Computed values

BiNi2O4 [Fd-3m]
functional: r2SCAN meta-GGA
Bi local moment: -0.03 μ_B
Ni local moment: 1.50 μ_B

europium vanadium oxide (Eu2VO4) [C2/m]
functional: r²SCAN+U
Eu local moment: 6.43 μ_B
V local moment: 1.29 μ_B